DFT results

## Cu2CaGeS2Se2 (C2)
HSE12 results
theoretical smallest valence-to-conduction band gap at the same k-point: 2.640 eV

## NbCoSi (F-43m)
DFT-LDA results
theoretical smallest valence-to-conduction band gap at the same k-point: 1.089 eV

## monoclinic Na<sub>2</sub>HgSiSSe<sub>3</sub> (Cm, No. 8)
HSE06 hybrid DFT results
theoretical smallest valence-to-conduction band gap at the same k-point: 2.202 eV
median of the optical transition energies: 6.359 eV

## Ta2MoO8 (Cmm2), +1.6% biaxial strain in the (100) plane
PBE0@PBE results
theoretical smallest valence-to-conduction band gap at the same k-point: 3.862 eV

## hexagonal LaFCl<sub>2</sub> (P6<sub>3</sub>/mmc, No. 194)
HSE06+D3 results
theoretical smallest valence-to-conduction band gap at the same k-point: 6.037 eV

## rhombohedral NaScAg<sub>2</sub>Cl<sub>6</sub> (R3, No. 146), external pressure of 1.5 GPa
HSE06 hybrid DFT results
theoretical smallest valence-to-conduction band gap at the same k-point: 4.600 eV

## Pb2MgSn2S5 (R-3m)
HSE06 hybrid DFT results
theoretical smallest valence-to-conduction band gap at the same k-point: 0.641 eV

## monoclinic C<sub>12</sub>H<sub>12</sub>S<sub>4</sub> (P2<sub>1</sub>/c, No. 14), external pressure of 2 GPa
SCAN results
theoretical smallest valence-to-conduction band gap at the same k-point: 1.429 eV